Calculated properties

Task: estimate the DFT (r2SCAN) result for substitutional cadmium on the magnesium site (Cd_Mg) (site 3 of 3) in orthorhombic Ba2Mg4Sn3Ge (C222) (1 in every 12 substituted).
Answer: density of states within about 0.4 eV of the Fermi level 0.272 states/eV per atom

Q: What does hybrid DFT (HSE06) give for monoclinic Al2AsN (Cm)?
A: The median energy of the optical transitions is 5.855 eV.

Q: What does DFT (r2SCAN) give for a neutral carbon interstitial (C_i) in tetragonal LaPd2GaGe (P4/nmm) (periodic cell with 30 atoms)?
A: The largest shift of a host atom is 0.153 Å.

Q: What does WC give for orthorhombic ZrFeNi2Pd2 (Imm2)?
A: The net moment is 0.6 μB per atom.